Computed values

r²SCAN gives CuNa₂F₅ (#44) a CBM effective mass of 2.90 m0.

r2SCAN+rVV10 gives K₉O₂Br₃F (#164) an absorptive part of the interband relative permittivity at 3 eV of 0.33 and an absorptive part of the interband relative permittivity at 5 eV of 0.48.

r²SCAN predicts that Co₃LaSiB (#191) has a La-5d N(EF) per eV per La atom of 0.28, a La-4f N(EF) per eV per La atom of 0.036, a Co-3d N(EF) per eV per Co atom of 0.34, a Si-3p N(EF) per eV per Si atom of 0.19 and a B-2p N(EF) per eV per B atom of 0.14.

r2SCAN shifted to the HSE06 gap+SOC gives TlAtBr2 (R-3m) a refractive index perpendicular to the c axis at 589 nm of 1.96 and a RI at 589 nm (along c) of 2.70.

r²SCAN predicts that CaK₃HAs₂O₈ (#12) has a computed lowest direct bandgap of 4.82 eV.

r²SCAN predicts that TiCu2Zn3 (P4/mmm) has an absorptive part of the interband relative permittivity at 0.5 eV of 105, an absorptive part of the interband relative permittivity at 0.75 eV of 50, an absorptive part of the interband relative permittivity at 1 eV of 33, an absorptive part of the interband relative permittivity at 1.25 eV of 22, an absorptive part of the interband relative permittivity at 1.5 eV of 16 and an absorptive part of the interband relative permittivity at 2 eV of 13.

HSE06 gives Li3HoEr2Se6 (C2/m) (remark: 4f levels left out) a computed lowest direct bandgap of 3.01 eV.

r²SCAN gives Ti6GeN (R-3m) a Re εr at 633 nm wavelength of 8.8 and an optical dielectric constant (imaginary part, 633 nm) of 29.